Simulation summary

1. S substituting for Ni at the Σ3 (111)[1-10] symmetric tilt grain boundary in CsCl-type NiAl, substituting for Ni 1.7 Å from the boundary plane, one solute atom per 0.57 nm²: r²SCAN (remark: not checked against measurements) E_seg relative to a substitutional site in bulk NiAl (negative if bound) -0.50 eV